First-principles data

Crystal	Symmetry	Case	Functional	Remark	Axial ⁹¹Zr hyperfine coupling b (A∥ = a + 2b) [MHz]
monoclinic ZrO2	P21/c	Os on Zr's site, charge 0, spin 1, about C1 symmetry, nucleus: Zr with 7 O at 2.04 to 2.31 Å, 3.41 Å from the atom with the most spin	PBEsol on HSE06 geometries	hardly checked against measurements for such a metal; the isotropic part lacks core polarization	-0.67